Computed values

Formula, Space group, Case, Theory, Remark, Result
c-BN, -, "V_B–C_N complex, ground-state configuration in each charge state", DFT-HSE06, not checked against measurements, "formation energy relative to the unstrained crystal at -1.5% hydrostatic volume strain, charge -1, Fermi energy at the valence band edge 92 meV; formation energy relative to the unstrained crystal at +1.5% hydrostatic volume strain, charge -1, Fermi energy at the valence band edge -104 meV; formation energy relative to the unstrained crystal at +2% biaxial strain in the (001) plane, most stable orientation, defect charge -1, Fermi energy at the valence band edge -530 meV; ΔE_form (-1% strain, uniaxial stress ∥ [110], q = -1, EF at VBM, most stable orientation) -69 meV; ΔE_form (+1% strain, uniaxial stress ∥ [110], q = -1, EF at VBM, most stable orientation) -192 meV"
indium gallium zinc oxide (InGaZnO₄), "P2/m, #10", "V_O defect, ordered-cation model, ground-state structure for each q", DFT-HSE06, not checked against measurements, "ΔE^f (q = 0, hydrostatic, ΔV/V0 = -1.5%) -77 meV; ΔE^f (q = 0, hydrostatic, ΔV/V0 = +1.5%) 64 meV; E_form(ε_biax = -2%) − E_form(ε_biax = 0), (001) plane, q = 0 -298 meV; E_form(ε_biax = +2%) − E_form(ε_biax = 0), (001) plane, q = 0 211 meV; ΔEf (q = 0) at -1% strain under uniaxial stress along [100] -45 meV; ΔEf (q = 0) at +1% strain under uniaxial stress along [100] 42 meV"
wurtzite AlN, P63mc, "O on N's site, in its lowest form at each charge", DFT-HSE06, not checked against measurements, "formation energy relative to the unstrained crystal at -1.5% hydrostatic volume strain, charge +1, Fermi energy at the valence band edge -16 meV; formation energy relative to the unstrained crystal at +1.5% hydrostatic volume strain, charge +1, Fermi energy at the valence band edge 15 meV; formation enthalpy change of the defect in charge state +1 with -2% equibiaxial strain in the (001) plane, Fermi energy at the valence-band edge -205 meV; formation enthalpy change of the defect in charge state +1 with +2% equibiaxial strain in the (001) plane, Fermi energy at the valence-band edge 195 meV; ΔE_form (-1% strain, uniaxial stress ∥ [100], q = +1, EF at VBM, most stable orientation) -40 meV; ΔE_form (+1% strain, uniaxial stress ∥ [100], q = +1, EF at VBM, most stable orientation) 38 meV"
diamond cubic Si, Fd-3m, "Zn on Si's site next to interstitial Na, in its lowest form at each charge", DFT-HSE06, -, "ΔE^f (q = 0, hydrostatic, ΔV/V0 = -1.5%) 161 meV; ΔE^f (q = 0, hydrostatic, ΔV/V0 = +1.5%) -160 meV; strain-induced change in formation energy of the defect in charge state 0, most favourable orientation, (001) biaxial strain of -2% 213 meV; strain-induced change in formation energy of the defect in charge state 0, most favourable orientation, (001) biaxial strain of +2% -308 meV; change in defect formation energy at -1% strain under uniaxial stress along [110] for charge state 0, most favorable orientation 24 meV; change in defect formation energy at +1% strain under uniaxial stress along [110] for charge state 0, most favorable orientation -85 meV"
3C-CSi, "F4̄3m, #216", "Hᵢ–C_Si complex, ground-state configuration in each charge state", DFT-HSE06, not checked against measurements, "ΔE^f (q = 0, hydrostatic, ΔV/V0 = -1.5%) -71 meV; ΔE^f (q = 0, hydrostatic, ΔV/V0 = +1.5%) 66 meV; strain-induced change in formation energy of the defect in charge state 0, most favourable orientation, (001) biaxial strain of -2% -138 meV; strain-induced change in formation energy of the defect in charge state 0, most favourable orientation, (001) biaxial strain of +2% 105 meV; change in defect formation energy at -1% strain under uniaxial stress along [110] for charge state 0, most favorable orientation -118 meV; change in defect formation energy at +1% strain under uniaxial stress along [110] for charge state 0, most favorable orientation -56 meV"
alpha-quartz O₂Si, -, "Hᵢ–C_O complex, ground-state configuration in each charge state", DFT-HSE06, not checked against measurements, "formation energy relative to the unstrained crystal at -1.5% hydrostatic volume strain, charge +1, Fermi energy at the valence band edge 13 meV; formation energy relative to the unstrained crystal at +1.5% hydrostatic volume strain, charge +1, Fermi energy at the valence band edge -9 meV; formation enthalpy change of the defect in charge state +1 with -2% equibiaxial strain in the (001) plane, Fermi energy at the valence-band edge 17 meV; ΔE_form (-1% strain, uniaxial stress ∥ [100], q = +1, EF at VBM, most stable orientation) -13 meV; ΔE_form (+1% strain, uniaxial stress ∥ [100], q = +1, EF at VBM, most stable orientation) -12 meV"
θ-Al2O3, C2/m, "F on O's site, in its lowest form at each charge", DFT-HSE06, not checked against measurements, "formation energy relative to the unstrained crystal at -1.5% hydrostatic volume strain, charge +1, Fermi energy at the valence band edge 28 meV; formation energy relative to the unstrained crystal at +1.5% hydrostatic volume strain, charge +1, Fermi energy at the valence band edge -30 meV; formation enthalpy change of the defect in charge state +1 with -2% equibiaxial strain in the (001) plane, Fermi energy at the valence-band edge 44 meV; formation enthalpy change of the defect in charge state +1 with +2% equibiaxial strain in the (001) plane, Fermi energy at the valence-band edge -59 meV; ΔEf (q = +1, EF = E_VBM) at -1% strain under uniaxial stress along [100] -11 meV; ΔEf (q = +1, EF = E_VBM) at +1% strain under uniaxial stress along [100] 8 meV"
monoclinic O₂Zr, -, "Zrᵢ defect, ground-state configuration in each charge state", DFT-HSE06, not checked against measurements, "formation energy relative to the unstrained crystal at -1.5% hydrostatic volume strain, charge +2, Fermi energy at the valence band edge 286 meV; formation energy relative to the unstrained crystal at +1.5% hydrostatic volume strain, charge +2, Fermi energy at the valence band edge -324 meV; formation enthalpy change of the defect in charge state +2 with -2% equibiaxial strain in the (001) plane, Fermi energy at the valence-band edge 243 meV; formation enthalpy change of the defect in charge state +2 with +2% equibiaxial strain in the (001) plane, Fermi energy at the valence-band edge -359 meV; ΔEf (q = +2, EF = E_VBM) at -1% strain under uniaxial stress along [100] 8 meV; ΔEf (q = +2, EF = E_VBM) at +1% strain under uniaxial stress along [100] -25 meV"
β-N₄Si₃, -, "O_N–C_N complex, ground-state configuration in each charge state", DFT-HSE06, not checked against measurements, "ΔE^f (q = 0, hydrostatic, ΔV/V0 = -1.5%) 47 meV; ΔE^f (q = 0, hydrostatic, ΔV/V0 = +1.5%) -50 meV; E_form(ε_biax = -2%) − E_form(ε_biax = 0), (001) plane, q = 0 14 meV; E_form(ε_biax = +2%) − E_form(ε_biax = 0), (001) plane, q = 0 -62 meV; change in defect formation energy at -1% strain under uniaxial stress along [100] for charge state 0, most favorable orientation -52 meV; change in defect formation energy at +1% strain under uniaxial stress along [100] for charge state 0, most favorable orientation -46 meV"
beta-Ga₂O₃, "C2/m, #12", "Pt_Ga defect, ground-state configuration in each charge state", DFT-HSE06, the supercell may bias an open shell's anisotropy; not checked against measurements, "ΔE^f (q = 0, hydrostatic, ΔV/V0 = -1.5%) 103 meV; ΔE^f (q = 0, hydrostatic, ΔV/V0 = +1.5%) -100 meV; E_form(ε_biax = -2%) − E_form(ε_biax = 0), (001) plane, q = 0 210 meV; E_form(ε_biax = +2%) − E_form(ε_biax = 0), (001) plane, q = 0 -219 meV; ΔEf (q = 0) at -1% strain under uniaxial stress along [100] -1 meV; ΔEf (q = 0) at +1% strain under uniaxial stress along [100] 2 meV"
bixbyite In₂O₃, -, "vanadium at the In position, ground-state configuration in each charge state", DFT-HSE06, not checked against measurements, "formation energy relative to the unstrained crystal at -1.5% hydrostatic volume strain, charge +2, Fermi energy at the valence band edge -96 meV; formation energy relative to the unstrained crystal at +1.5% hydrostatic volume strain, charge +2, Fermi energy at the valence band edge 82 meV; formation energy relative to the unstrained crystal at -2% biaxial strain in the (001) plane, most stable orientation, defect charge +2, Fermi energy at the valence band edge -111 meV; formation energy relative to the unstrained crystal at +2% biaxial strain in the (001) plane, most stable orientation, defect charge +2, Fermi energy at the valence band edge 91 meV; ΔE_form (-1% strain, uniaxial stress ∥ [110], q = +2, EF at VBM, most stable orientation) -33 meV; ΔE_form (+1% strain, uniaxial stress ∥ [110], q = +2, EF at VBM, most stable orientation) -16 meV"
zinc blende Si₀.₅Ge₀.₅, -, "Fᵢ–P_Si complex, chemically ordered alloy, most stable configuration at every charge state", DFT-HSE06, not checked against measurements, "ΔE^f (q = 0, hydrostatic, ΔV/V0 = -1.5%) 35 meV; ΔE^f (q = 0, hydrostatic, ΔV/V0 = +1.5%) -35 meV; strain-induced change in formation energy of the defect in charge state 0, most favourable orientation, (001) biaxial strain of -2% 58 meV; strain-induced change in formation energy of the defect in charge state 0, most favourable orientation, (001) biaxial strain of +2% -63 meV; change in defect formation energy at -1% strain under uniaxial stress along [110] for charge state 0, most favorable orientation 3 meV; change in defect formation energy at +1% strain under uniaxial stress along [110] for charge state 0, most favorable orientation -27 meV"
polar orthorhombic HfO₂, "Pca2₁, #29", "N_O–F_O complex, ground-state configuration in each charge state", DFT-HSE06, not checked against measurements, "ΔE^f (q = 0, hydrostatic, ΔV/V0 = -1.5%) 49 meV; ΔE^f (q = 0, hydrostatic, ΔV/V0 = +1.5%) -46 meV; E_form(ε_biax = -2%) − E_form(ε_biax = 0), (001) plane, q = 0 56 meV; E_form(ε_biax = +2%) − E_form(ε_biax = 0), (001) plane, q = 0 -40 meV; ΔEf (q = 0) at -1% strain under uniaxial stress along [100] 0 meV; ΔEf (q = 0) at +1% strain under uniaxial stress along [100] 3 meV"
Pt, "Fm3̄m, #225", Ga_Pt defect, DFT-PBEsol, this method missed its lab check, formation energy relative to the unstrained crystal at -1.5% hydrostatic volume strain -32 meV; formation energy relative to the unstrained crystal at +1.5% hydrostatic volume strain 26 meV; E_f(ε) − E_f(0) for biaxial strain ε = -2% in the (111) plane -32 meV; E_f(ε) − E_f(0) for biaxial strain ε = +2% in the (111) plane 35 meV; change in defect formation energy at -1% strain under uniaxial stress along [100] -4 meV; change in defect formation energy at +1% strain under uniaxial stress along [100] 2 meV
tetragonal GeO₂, -, "Ag_Ge defect, ground-state configuration in each charge state", DFT-HSE06, the supercell may bias an open shell's anisotropy; not checked against measurements, "ΔE^f (q = 0, hydrostatic, ΔV/V0 = -1.5%) 187 meV; ΔE^f (q = 0, hydrostatic, ΔV/V0 = +1.5%) -180 meV; E_form(ε_biax = -2%) − E_form(ε_biax = 0), (001) plane, q = 0 359 meV; E_form(ε_biax = +2%) − E_form(ε_biax = 0), (001) plane, q = 0 -295 meV; ΔEf (q = 0) at -1% strain under uniaxial stress along [100] 42 meV; ΔEf (q = 0) at +1% strain under uniaxial stress along [100] -48 meV"
wurtzite GaN, "P6₃mc, #186", "V_Ga defect, ground-state configuration in each charge state", DFT-HSE06, not checked against measurements, "formation energy relative to the unstrained crystal at -1.5% hydrostatic volume strain, charge -1, Fermi energy at the valence band edge 56 meV; formation energy relative to the unstrained crystal at +1.5% hydrostatic volume strain, charge -1, Fermi energy at the valence band edge -73 meV; formation enthalpy change of the defect in charge state -1 with -2% equibiaxial strain in the (001) plane, Fermi energy at the valence-band edge -51 meV; formation enthalpy change of the defect in charge state -1 with +2% equibiaxial strain in the (001) plane, Fermi energy at the valence-band edge -256 meV; ΔE_form (-1% strain, uniaxial stress ∥ [100], q = -1, EF at VBM, most stable orientation) -38 meV; ΔE_form (+1% strain, uniaxial stress ∥ [100], q = -1, EF at VBM, most stable orientation) -51 meV"
wurtzite OZn, -, "F_O–Cu_Zn complex, ground-state configuration in each charge state", DFT-HSE06, not checked against measurements, "formation energy relative to the unstrained crystal at -1.5% hydrostatic volume strain, charge +1, Fermi energy at the valence band edge 77 meV; formation energy relative to the unstrained crystal at +1.5% hydrostatic volume strain, charge +1, Fermi energy at the valence band edge -78 meV; formation enthalpy change of the defect in charge state +1 with -2% equibiaxial strain in the (001) plane, Fermi energy at the valence-band edge 205 meV; formation enthalpy change of the defect in charge state +1 with +2% equibiaxial strain in the (001) plane, Fermi energy at the valence-band edge -232 meV; ΔE_form (-1% strain, uniaxial stress ∥ [100], q = +1, EF at VBM, most stable orientation) 42 meV; ΔE_form (+1% strain, uniaxial stress ∥ [100], q = +1, EF at VBM, most stable orientation) -25 meV"
CsCl-type AlRu, -, Fe_Al defect, DFT-PBEsol, not checked against measurements, formation energy relative to the unstrained crystal at -1.5% hydrostatic volume strain -34 meV; formation energy relative to the unstrained crystal at +1.5% hydrostatic volume strain 34 meV; E_f(ε) − E_f(0) for biaxial strain ε = -2% in the (001) plane -50 meV; E_f(ε) − E_f(0) for biaxial strain ε = +2% in the (001) plane 49 meV; change in defect formation energy at -1% strain under uniaxial stress along [100] -8 meV; change in defect formation energy at +1% strain under uniaxial stress along [100] 8 meV
zircon-type O₄SiZr, -, "Hᵢ–Hᵢ complex, ground-state configuration in each charge state", DFT-HSE06, the pair may not be bound; not checked against measurements, "formation energy relative to the unstrained crystal at -1.5% hydrostatic volume strain, charge -2, Fermi energy at the valence band edge 139 meV; formation energy relative to the unstrained crystal at +1.5% hydrostatic volume strain, charge -2, Fermi energy at the valence band edge -157 meV; formation enthalpy change of the defect in charge state -2 with -2% equibiaxial strain in the (001) plane, Fermi energy at the valence-band edge 141 meV; formation enthalpy change of the defect in charge state -2 with +2% equibiaxial strain in the (001) plane, Fermi energy at the valence-band edge -254 meV; ΔE_form (-1% strain, uniaxial stress ∥ [100], q = -2, EF at VBM, most stable orientation) 12 meV; ΔE_form (+1% strain, uniaxial stress ∥ [100], q = -2, EF at VBM, most stable orientation) -81 meV"
hexagonal La₂O₃, -, "V_O defect, ground-state configuration in each charge state", DFT-HSE06, not checked against measurements, "ΔE^f (q = 0, hydrostatic, ΔV/V0 = -1.5%) 77 meV; ΔE^f (q = 0, hydrostatic, ΔV/V0 = +1.5%) -82 meV; E_form(ε_biax = -2%) − E_form(ε_biax = 0), (001) plane, q = 0 111 meV; E_form(ε_biax = +2%) − E_form(ε_biax = 0), (001) plane, q = 0 -115 meV; ΔEf (q = 0) at -1% strain under uniaxial stress along [100] 11 meV; ΔEf (q = 0) at +1% strain under uniaxial stress along [100] -8 meV"
L12 Al₃Sc, "Pm3̄m, #221", Mn_Sc defect, DFT-PBEsol, not checked against measurements, formation energy relative to the unstrained crystal at -1.5% hydrostatic volume strain -74 meV; formation energy relative to the unstrained crystal at +1.5% hydrostatic volume strain 70 meV; E_f(ε) − E_f(0) for biaxial strain ε = -2% in the (001) plane -182 meV; E_f(ε) − E_f(0) for biaxial strain ε = +2% in the (001) plane 121 meV; change in defect formation energy at -1% strain under uniaxial stress along [100] -35 meV; change in defect formation energy at +1% strain under uniaxial stress along [100] 27 meV
rock salt CTa, -, O_C defect, DFT-PBEsol, not checked against measurements, formation energy relative to the unstrained crystal at -1.5% hydrostatic volume strain 38 meV; formation energy relative to the unstrained crystal at +1.5% hydrostatic volume strain -44 meV; E_f(ε) − E_f(0) for biaxial strain ε = -2% in the (001) plane 57 meV; E_f(ε) − E_f(0) for biaxial strain ε = +2% in the (001) plane -118 meV; change in defect formation energy at -1% strain under uniaxial stress along [100] 18 meV; change in defect formation energy at +1% strain under uniaxial stress along [100] -23 meV
MgO, Fm-3m, "Cu on Mg's site, in its lowest form at each charge", DFT-HSE06, the supercell may bias an open shell's anisotropy; not checked against measurements, "ΔE^f (q = 0, hydrostatic, ΔV/V0 = -1.5%) 6 meV; ΔE^f (q = 0, hydrostatic, ΔV/V0 = +1.5%) -6 meV; strain-induced change in formation energy of the defect in charge state 0, most favourable orientation, (001) biaxial strain of -2% -119 meV; strain-induced change in formation energy of the defect in charge state 0, most favourable orientation, (001) biaxial strain of +2% -104 meV; change in defect formation energy at -1% strain under uniaxial stress along [110] for charge state 0, most favorable orientation -28 meV; change in defect formation energy at +1% strain under uniaxial stress along [110] for charge state 0, most favorable orientation -26 meV"
cubic diamond (C), -, "Os_C defect, ground-state configuration in each charge state", DFT-HSE06, -, "formation energy relative to the unstrained crystal at -1.5% hydrostatic volume strain, charge -1, Fermi energy at the valence band edge 636 meV; formation energy relative to the unstrained crystal at +1.5% hydrostatic volume strain, charge -1, Fermi energy at the valence band edge -620 meV; formation energy relative to the unstrained crystal at -2% biaxial strain in the (001) plane, most stable orientation, defect charge -1, Fermi energy at the valence band edge 1340 meV; ΔE_form (-1% strain, uniaxial stress ∥ [110], q = -1, EF at VBM, most stable orientation) 292 meV; ΔE_form (+1% strain, uniaxial stress ∥ [110], q = -1, EF at VBM, most stable orientation) -454 meV"